{"compound": "YRh5", "space_group": "P6/mmm", "method": "DFT-PBEsol", "remark": "not checked against measurements; the phonons aren't converged; the lattice has imaginary phonons at 295 K in one or more functionals", "product of bulk resistivity and electron mean free path for current along a, with constant mean free path [×10⁻¹⁶ Ω m²]": 8.33, "c-axis ρ₀λ figure of merit in the constant-mean-free-path approximation [×10⁻¹⁶ Ω m²]": 5.51, "orientation-averaged ρ₀λ figure of merit in the constant-mean-free-path approximation [×10⁻¹⁶ Ω m²]": 7.12}
{"compound": "ScAu4", "space_group": "I4/m", "system": "r2SCAN structure", "method": "r²SCAN+SOC", "product of bulk resistivity and electron mean free path for current along a, with constant mean free path [×10⁻¹⁶ Ω m²]": 17.6, "c-axis ρ₀λ figure of merit in the constant-mean-free-path approximation [×10⁻¹⁶ Ω m²]": 17.2, "ρλ product (constant mean free path, from the direction-averaged conductivity) [×10⁻¹⁶ Ω m²]": 17.4}
{"compound": "RhBi2", "space_group": "P-1", "system": "r2SCAN structure, axes a < b < c", "method": "DFT-PBEsol", "remark": "without dispersion, so weakly bound layers or chains may lie too far apart", "ρλ product (constant mean free path, from the direction-averaged conductivity) [×10⁻¹⁶ Ω m²]": 67.1}
{"compound": "Nb", "space_group": "Im-3m", "method": "DFT-r2SCAN", "remark": "not checked against measurements; the phonons aren't converged", "ρ₀ × λ, isotropic constant electron mean free path [×10⁻¹⁶ Ω m²]": 3.96}
{"compound": "SrCd2", "space_group": "Imma", "system": "r2SCAN structure, axes a < b < c", "method": "LAK", "product of bulk resistivity and electron mean free path for current along a, with constant mean free path [×10⁻¹⁶ Ω m²]": 19.4, "ρ₀λ product along b (constant mean free path approximation) [×10⁻¹⁶ Ω m²]": 21.0, "c-axis ρ₀λ figure of merit in the constant-mean-free-path approximation [×10⁻¹⁶ Ω m²]": 20.6, "ρλ product (constant mean free path, from the direction-averaged conductivity) [×10⁻¹⁶ Ω m²]": 20.3}
{"compound": "HfAg", "space_group": "P4/nmm", "system": "r2SCAN structure", "method": "LAK", "product of bulk resistivity and electron mean free path for current along a, with constant mean free path [×10⁻¹⁶ Ω m²]": 12.5, "c-axis ρ₀λ figure of merit in the constant-mean-free-path approximation [×10⁻¹⁶ Ω m²]": 22.0, "ρλ product (constant mean free path, from the direction-averaged conductivity) [×10⁻¹⁶ Ω m²]": 14.6}
{"compound": "TiP-type HfAs", "space_group": "P63/mmc", "system": "r2SCAN structure", "method": "DFT-r2SCAN", "product of bulk resistivity and electron mean free path for current along a, with constant mean free path [×10⁻¹⁶ Ω m²]": 23.5, "c-axis ρ₀λ figure of merit in the constant-mean-free-path approximation [×10⁻¹⁶ Ω m²]": 40.1, "ρλ product (constant mean free path, from the direction-averaged conductivity) [×10⁻¹⁶ Ω m²]": 27.2}
{"compound": "Mo3Ir", "space_group": "Pm-3n", "method": "LAK", "remark": "not checked against measurements; the lattice has imaginary phonons at 295 K in one or more functionals", "ρ₀ × λ, isotropic constant electron mean free path [×10⁻¹⁶ Ω m²]": 10.1}
{"compound": "HfBe5", "space_group": "P6/mmm", "system": "r2SCAN structure", "method": "DFT-r2SCAN", "product of bulk resistivity and electron mean free path for current along a, with constant mean free path [×10⁻¹⁶ Ω m²]": 17.0, "c-axis ρ₀λ figure of merit in the constant-mean-free-path approximation [×10⁻¹⁶ Ω m²]": 21.3, "ρλ product (constant mean free path, from the direction-averaged conductivity) [×10⁻¹⁶ Ω m²]": 18.2}
{"compound": "LuNiSn", "space_group": "Pnma", "system": "r2SCAN structure, axes b < a < c", "method": "DFT-PBEsol", "product of bulk resistivity and electron mean free path for current along a, with constant mean free path [×10⁻¹⁶ Ω m²]": 19.1, "ρ₀λ product along b (constant mean free path approximation) [×10⁻¹⁶ Ω m²]": 12.2, "c-axis ρ₀λ figure of merit in the constant-mean-free-path approximation [×10⁻¹⁶ Ω m²]": 24.1, "ρλ product (constant mean free path, from the direction-averaged conductivity) [×10⁻¹⁶ Ω m²]": 17.1}
{"compound": "NbPSe", "space_group": "Immm", "system": "r2SCAN structure, axes a < b < c", "method": "r²SCAN+SOC", "product of bulk resistivity and electron mean free path for current along a, with constant mean free path [×10⁻¹⁶ Ω m²]": 21.0, "ρ₀λ product along b (constant mean free path approximation) [×10⁻¹⁶ Ω m²]": 19.6, "c-axis ρ₀λ figure of merit in the constant-mean-free-path approximation [×10⁻¹⁶ Ω m²]": 39.8, "ρλ product (constant mean free path, from the direction-averaged conductivity) [×10⁻¹⁶ Ω m²]": 24.2}
{"compound": "Lu5Ge3", "space_group": "P63/mcm", "system": "r2SCAN structure", "method": "DFT-r2SCAN", "product of bulk resistivity and electron mean free path for current along a, with constant mean free path [×10⁻¹⁶ Ω m²]": 43.3, "c-axis ρ₀λ figure of merit in the constant-mean-free-path approximation [×10⁻¹⁶ Ω m²]": 29.8, "ρλ product (constant mean free path, from the direction-averaged conductivity) [×10⁻¹⁶ Ω m²]": 37.6}
{"compound": "BaAs3", "space_group": "C2/m", "system": "r2SCAN structure, axes c < b < a", "method": "DFT-PBEsol", "remark": "without dispersion, so weakly bound layers or chains may lie too far apart; it has a gap, or nearly one, in some functional, so may be no metal", "ρλ product (constant mean free path, from the direction-averaged conductivity) [×10⁻¹⁶ Ω m²]": 136}
{"compound": "YAgSi", "space_group": "P-62m", "system": "r2SCAN structure", "method": "r²SCAN+SOC", "product of bulk resistivity and electron mean free path for current along a, with constant mean free path [×10⁻¹⁶ Ω m²]": 149, "c-axis ρ₀λ figure of merit in the constant-mean-free-path approximation [×10⁻¹⁶ Ω m²]": 60.0, "ρλ product (constant mean free path, from the direction-averaged conductivity) [×10⁻¹⁶ Ω m²]": 99.7}
{"compound": "Ta5GeB2", "space_group": "I4/mcm", "system": "r2SCAN structure", "method": "r²SCAN+SOC", "product of bulk resistivity and electron mean free path for current along a, with constant mean free path [×10⁻¹⁶ Ω m²]": 19.3, "c-axis ρ₀λ figure of merit in the constant-mean-free-path approximation [×10⁻¹⁶ Ω m²]": 22.9, "ρλ product (constant mean free path, from the direction-averaged conductivity) [×10⁻¹⁶ Ω m²]": 20.3}
{"compound": "Ru4Al3B2", "space_group": "P4/mmm", "system": "r2SCAN structure", "method": "DFT-HSE06", "product of bulk resistivity and electron mean free path for current along a, with constant mean free path [×10⁻¹⁶ Ω m²]": 32.5, "c-axis ρ₀λ figure of merit in the constant-mean-free-path approximation [×10⁻¹⁶ Ω m²]": 20.5, "ρλ product (constant mean free path, from the direction-averaged conductivity) [×10⁻¹⁶ Ω m²]": 27.2}
{"compound": "Heusler LuCu2In", "space_group": "Fm-3m", "method": "r²SCAN+SOC", "remark": "not checked against measurements", "ρ₀ × λ, isotropic constant electron mean free path [×10⁻¹⁶ Ω m²]": 13.8}
{"compound": "Heusler ScPt2In", "system": "r2SCAN structure", "method": "DFT-r2SCAN", "remark": "the lattice has imaginary phonons at 295 K in one or more functionals", "ρ₀ × λ, isotropic constant electron mean free path [×10⁻¹⁶ Ω m²]": 9.65}
{"compound": "Hg2Cd", "space_group": "I4/mmm", "system": "r2SCAN structure", "method": "DFT-r2SCAN", "remark": "the lattice has imaginary phonons at 295 K in one or more functionals", "product of bulk resistivity and electron mean free path for current along a, with constant mean free path [×10⁻¹⁶ Ω m²]": 12.9, "c-axis ρ₀λ figure of merit in the constant-mean-free-path approximation [×10⁻¹⁶ Ω m²]": 9.41, "ρλ product (constant mean free path, from the direction-averaged conductivity) [×10⁻¹⁶ Ω m²]": 11.5}
{"compound": "CsCl-type OsSi", "method": "LAK", "remark": "not checked against measurements", "ρ₀ × λ, isotropic constant electron mean free path [×10⁻¹⁶ Ω m²]": 16.6}
{"compound": "Lu5Ir3", "space_group": "P63/mcm", "system": "r2SCAN structure", "method": "r²SCAN+SOC", "product of bulk resistivity and electron mean free path for current along a, with constant mean free path [×10⁻¹⁶ Ω m²]": 37.6, "c-axis ρ₀λ figure of merit in the constant-mean-free-path approximation [×10⁻¹⁶ Ω m²]": 31.4, "ρλ product (constant mean free path, from the direction-averaged conductivity) [×10⁻¹⁶ Ω m²]": 35.3}
{"compound": "BaNiO3-type BaTiSe3", "system": "r2SCAN structure", "method": "DFT-PBEsol", "remark": "without dispersion, so weakly bound layers or chains may lie too far apart", "product of bulk resistivity and electron mean free path for current along a, with constant mean free path [×10⁻¹⁶ Ω m²]": 99.0, "c-axis ρ₀λ figure of merit in the constant-mean-free-path approximation [×10⁻¹⁶ Ω m²]": 29.9, "ρλ product (constant mean free path, from the direction-averaged conductivity) [×10⁻¹⁶ Ω m²]": 55.9}
{"compound": "Ga", "space_group": "Cmcm", "method": "DFT-HSE06", "remark": "not checked against measurements; the lattice has imaginary phonons at 295 K in one or more functionals", "product of bulk resistivity and electron mean free path for current along a, with constant mean free path [×10⁻¹⁶ Ω m²]": 8.17, "ρ₀λ product along b (constant mean free path approximation) [×10⁻¹⁶ Ω m²]": 8.13, "c-axis ρ₀λ figure of merit in the constant-mean-free-path approximation [×10⁻¹⁶ Ω m²]": 5.61, "orientation-averaged ρ₀λ figure of merit in the constant-mean-free-path approximation [×10⁻¹⁶ Ω m²]": 7.08}
{"compound": "Nb2OsB2", "space_group": "P4/mnc", "system": "r2SCAN structure", "method": "DFT-PBEsol", "product of bulk resistivity and electron mean free path for current along a, with constant mean free path [×10⁻¹⁶ Ω m²]": 17.6, "c-axis ρ₀λ figure of merit in the constant-mean-free-path approximation [×10⁻¹⁶ Ω m²]": 16.7, "ρλ product (constant mean free path, from the direction-averaged conductivity) [×10⁻¹⁶ Ω m²]": 17.3}
{"compound": "LaB6", "space_group": "Pm-3m", "system": "r2SCAN structure", "method": "DFT-HSE06", "ρ₀ × λ, isotropic constant electron mean free path [×10⁻¹⁶ Ω m²]": 15.2}
{"compound": "CaAg2", "space_group": "Imma", "system": "r2SCAN structure, axes a < b < c", "method": "DFT-PBEsol", "product of bulk resistivity and electron mean free path for current along a, with constant mean free path [×10⁻¹⁶ Ω m²]": 12.1, "ρ₀λ product along b (constant mean free path approximation) [×10⁻¹⁶ Ω m²]": 19.1, "c-axis ρ₀λ figure of merit in the constant-mean-free-path approximation [×10⁻¹⁶ Ω m²]": 15.8, "ρλ product (constant mean free path, from the direction-averaged conductivity) [×10⁻¹⁶ Ω m²]": 15.1}
{"compound": "CsCl-type LiAg", "space_group": "Pm-3m", "method": "TASK", "remark": "not checked against measurements", "ρ₀ × λ, isotropic constant electron mean free path [×10⁻¹⁶ Ω m²]": 10.1}
{"compound": "LaPdAs", "space_group": "P63/mmc", "system": "r2SCAN structure", "method": "DFT-HSE06", "remark": "its Fermi surface is small, so slight doping could change this greatly", "product of bulk resistivity and electron mean free path for current along a, with constant mean free path [×10⁻¹⁶ Ω m²]": 135, "c-axis ρ₀λ figure of merit in the constant-mean-free-path approximation [×10⁻¹⁶ Ω m²]": 513, "ρλ product (constant mean free path, from the direction-averaged conductivity) [×10⁻¹⁶ Ω m²]": 178}
{"compound": "Mg3Pd", "space_group": "P63cm", "system": "r2SCAN structure", "method": "DFT-HSE06", "product of bulk resistivity and electron mean free path for current along a, with constant mean free path [×10⁻¹⁶ Ω m²]": 12.8, "c-axis ρ₀λ figure of merit in the constant-mean-free-path approximation [×10⁻¹⁶ Ω m²]": 11.2, "ρλ product (constant mean free path, from the direction-averaged conductivity) [×10⁻¹⁶ Ω m²]": 12.2}
{"compound": "Hf9Ni11", "space_group": "I4/m", "system": "r2SCAN structure", "method": "DFT-r2SCAN", "product of bulk resistivity and electron mean free path for current along a, with constant mean free path [×10⁻¹⁶ Ω m²]": 22.7, "c-axis ρ₀λ figure of merit in the constant-mean-free-path approximation [×10⁻¹⁶ Ω m²]": 22.3, "ρλ product (constant mean free path, from the direction-averaged conductivity) [×10⁻¹⁶ Ω m²]": 22.6}
{"compound": "SrPtIn4", "space_group": "Cmcm", "system": "r2SCAN structure, axes a < c < b", "method": "LAK", "product of bulk resistivity and electron mean free path for current along a, with constant mean free path [×10⁻¹⁶ Ω m²]": 13.7, "ρ₀λ product along b (constant mean free path approximation) [×10⁻¹⁶ Ω m²]": 27.1, "c-axis ρ₀λ figure of merit in the constant-mean-free-path approximation [×10⁻¹⁶ Ω m²]": 18.8, "ρλ product (constant mean free path, from the direction-averaged conductivity) [×10⁻¹⁶ Ω m²]": 18.4}
{"compound": "Ta2Be", "space_group": "I4/mcm", "method": "TASK", "remark": "not checked against measurements", "product of bulk resistivity and electron mean free path for current along a, with constant mean free path [×10⁻¹⁶ Ω m²]": 14.3, "c-axis ρ₀λ figure of merit in the constant-mean-free-path approximation [×10⁻¹⁶ Ω m²]": 9.57, "orientation-averaged ρ₀λ figure of merit in the constant-mean-free-path approximation [×10⁻¹⁶ Ω m²]": 12.3}